Computed values

AlSBr in P3m1 | PET-OMAD-S+D3(BJ) (machine-learned potential) | relative energy E_rel (reference: P21/m structure): -2.97 meV atom⁻¹
SrScAgTe3 in C2/m | PBE0 (remark: doubtful: it includes the strain energy of another functional's geometry) | relative energy E_rel (reference: P21/m structure): 45.66 meV atom⁻¹